{"compound": "Si–N bond cleavage in the silicon nitride cluster model Si(NH2)F2-N(SiH3)2 by HF with HCl in aqueous solution", "system": "with 3 extra water molecules treated explicitly, 1 mol L⁻¹ preassembled etchant, via an associative pathway", "method": "ωB97M-V/C-PCM//B3LYP-D4", "remark": "this method missed its lab check; a structure keeps a stray imaginary mode", "Gibbs free energy of the fifth transition state (Si–N bond cleavage) relative to the separated reactants at 25 °C [kJ mol⁻¹]": -57.4}